crystal	symmetry	case	method	result
Ba5Cd2O2Sb4	C2/m, monoclinic	-	r2SCAN+rVV10	bulk modulus B0 45 GPa
Ca2IrSr	Pnma, orthorhombic	spin-orbit: if heavy	Ziman's formula (on r2SCAN's electron-phonon coupling, with PBEsol's spin-orbit correction)	(1/ρ)(dρ/dT) of the phonon-limited resistivity at 300 K in r2SCAN with any SOC correction 0.344 % per K
Gd2O4Sr	Pnma, orthorhombic	-	r2SCAN, with HSE06's ε∞	frequency of the highest optical mode at the Γ point (LO–TO splitting included) 612 1/cm; zero-frequency birefringence 0.92
L12-ordered Au3Cu	-	-	r2SCAN, from the Fermi surface	average plasma frequency 7.85 eV
Cd3SSe2	Cc, monoclinic	-	vdW-DF-cx	atomic volume 27.2 Å³/atom
Dy2O2Te	I4/mmm, tetragonal	-	HSE06	ε_inf 6.18; lowest optical phonon frequency at Γ 61 1/cm; frequency of the highest optical mode at the Γ point (LO–TO splitting included) 563 1/cm
melilite-type Ba2Ge2O7Zn	-	(110) surface	r2SCAN	surface energy 0.98 J m-2
Ba6BiP3	Pmn21, orthorhombic	wavelength: 355, thickness: 2000, diameter: 50, bias: 3, gap: HSE06, bands: semilocal	a photodiode's simulation (drift-diffusion, with HSE06's gap and AMSET on r2SCAN's bands)	photodetector bandwidth 1.75 GHz; photodiode quantum efficiency (QE) at 355 nm 100 %; bandwidth-efficiency product 1.75 GHz; saturation photocurrent per unit area 123.3 A/cm²